Calculated properties

| Formula | Symmetry | Case | Functional | Remark | Result |
|---|---|---|---|---|---|
| MgCoO$_{2}$ | Pmc2$_{1}$ | - | GGA-PBEsol | not the ground state | density 4.129 g/cm³; mean distance to the nearest neighbour 1.947 Å; lattice constant a 3.285 Å; lattice constant b 5.511 Å; lattice constant c 5.121 Å; mean distance from the Co site to its 4 nearest neighbours 1.952 Å |
| Cs$_{2}$PbSnI$_{6}$ | P4/m | -2.4% biaxial strain in the (001) plane | GGA-PBEsol | - | electron effective mass 0.13 m_e |
| HfCr$_{3}$N$_{4}$ | Cmmm | on the lattice of HfTi3N4 | GGA-PBEsol | - | magnetic moment 1.0 μB/atom |
| HfSnS4 | P2/m | - | SevenNet-l3i5+D3(BJ) (machine-learned potential) | - | lowest optical phonon at the zone centre (negative if imaginary) 67.57 cm⁻¹ |